Simulation summary

## intermetallic RuZn6 [Fm-3m, no. 225]
PET-OMat-S (machine-learned potential) results
longitudinal speed of sound in a polycrystal: 4.782 km/s
transverse speed of sound in a polycrystal: 2.605 km/s
elastic Debye temperature: 347.3 K

## Sr2RuH6 (strontium ruthenium hydride) [Fm-3m, no. 225]
r2SCAN results
longitudinal speed of sound in a polycrystal: 4.811 km/s
transverse speed of sound in a polycrystal: 2.849 km/s
elastic Debye temperature: 408.4 K

## PdNi3 [P4/mmm]
PBEsol results
longitudinal speed of sound in a polycrystal: 5.746 km/s
transverse speed of sound in a polycrystal: 2.962 km/s
elastic Debye temperature: 437.3 K

## As2O8Zn3 [P-1, no. 2]
PBEsol results
longitudinal speed of sound in a polycrystal: 4.841 km/s
transverse speed of sound in a polycrystal: 2.514 km/s
elastic Debye temperature: 364.1 K

## Cs3KRb2S6 [Imm2]
PBEsol results
longitudinal speed of sound in a polycrystal: 2.657 km/s
transverse speed of sound in a polycrystal: 1.244 km/s
elastic Debye temperature: 123.9 K

## N4SiSn2 [Imma, no. 74]
PET-OMAD-S+D3(BJ) (machine-learned potential) results
longitudinal speed of sound in a polycrystal: 7.660 km/s
transverse speed of sound in a polycrystal: 4.510 km/s
elastic Debye temperature: 663.6 K

## HgPo [Fm-3m, no. 225]
PET-MAD-S 1.6 (machine-learned potential) results
longitudinal speed of sound in a polycrystal: 2.434 km/s
transverse speed of sound in a polycrystal: 1.222 km/s
elastic Debye temperature: 130.7 K

## intermetallic HfTiAg10 [I4/mmm, no. 139]
PBEsol results
longitudinal speed of sound in a polycrystal: 3.959 km/s
transverse speed of sound in a polycrystal: 1.813 km/s
elastic Debye temperature: 236.9 K

## intermetallic Ni7Zn3 [C2/m, no. 12]
PBEsol results
longitudinal speed of sound in a polycrystal: 5.687 km/s
transverse speed of sound in a polycrystal: 2.892 km/s
elastic Debye temperature: 433.8 K

## intermetallic MnFe7 [Cmmm, no. 65]
PBEsol results
longitudinal speed of sound in a polycrystal: 6.559 km/s
transverse speed of sound in a polycrystal: 3.524 km/s
elastic Debye temperature: 530.0 K

## H12LiNa3O24Si8 [P1, no. 1]
PBEsol results
remark: doubtful: the cell isn't fully relaxed
longitudinal speed of sound in a polycrystal: 5.974 km/s
transverse speed of sound in a polycrystal: 3.510 km/s
elastic Debye temperature: 526.2 K

## Nb2MoSiGe [Pmc21]
PBEsol results
longitudinal speed of sound in a polycrystal: 6.660 km/s
transverse speed of sound in a polycrystal: 3.758 km/s
elastic Debye temperature: 499.1 K

## K2Li4LuSb4Sc [C2/m, no. 12]
PBEsol results
longitudinal speed of sound in a polycrystal: 3.592 km/s
transverse speed of sound in a polycrystal: 2.193 km/s
elastic Debye temperature: 244.7 K

## A15 Mo3Pt [Pm-3n]
EAM (force field) results
longitudinal speed of sound in a polycrystal: 5.667 km/s
transverse speed of sound in a polycrystal: 2.912 km/s
elastic Debye temperature: 385.0 K

## Mn3FeB4 (manganese iron boride) [Pm, no. 6]
PBEsol results
longitudinal speed of sound in a polycrystal: 8.883 km/s
transverse speed of sound in a polycrystal: 5.218 km/s
elastic Debye temperature: 860.8 K

## Al2InS8Sr2V [P-42m, no. 111]
PBEsol results
longitudinal speed of sound in a polycrystal: 4.344 km/s
transverse speed of sound in a polycrystal: 2.362 km/s
elastic Debye temperature: 272.7 K

## Ba2AlBiO6 (barium aluminum bismuth oxide) [Fm-3m, no. 225]
SG4 results
longitudinal speed of sound in a polycrystal: 5.866 km/s
transverse speed of sound in a polycrystal: 3.463 km/s
elastic Debye temperature: 482.2 K

## Ca2Ta3NbRu6 [I4mm]
PBEsol results
longitudinal speed of sound in a polycrystal: 4.885 km/s
transverse speed of sound in a polycrystal: 2.719 km/s
elastic Debye temperature: 352.0 K

## intermetallic Ti2V10Cr3Mo [Pmmm, no. 47]
PBEsol results
longitudinal speed of sound in a polycrystal: 6.098 km/s
transverse speed of sound in a polycrystal: 2.405 km/s
elastic Debye temperature: 344.6 K

## AsBi2La8P3Te2 [C2/m, no. 12]
PBEsol results
longitudinal speed of sound in a polycrystal: 4.159 km/s
transverse speed of sound in a polycrystal: 2.341 km/s
elastic Debye temperature: 248.7 K

## intermetallic VMoPt12Pd2 [I4/mmm, no. 139]
PBEsol results
longitudinal speed of sound in a polycrystal: 4.692 km/s
transverse speed of sound in a polycrystal: 2.350 km/s
elastic Debye temperature: 319.9 K

## Al2As3Ga4P3 [C2, no. 5]
GFN1-xTB (tight binding) results
longitudinal speed of sound in a polycrystal: 5.086 km/s
transverse speed of sound in a polycrystal: 2.882 km/s
elastic Debye temperature: 337.9 K

## MgNbCo2 [P4/mmm]
PBEsol results
longitudinal speed of sound in a polycrystal: 5.403 km/s
transverse speed of sound in a polycrystal: 2.911 km/s
elastic Debye temperature: 402.3 K

## LaYSi2 (lanthanum yttrium silicide) [Amm2, no. 38]
HSE06 results
longitudinal speed of sound in a polycrystal: 5.569 km/s
transverse speed of sound in a polycrystal: 3.367 km/s
elastic Debye temperature: 385.7 K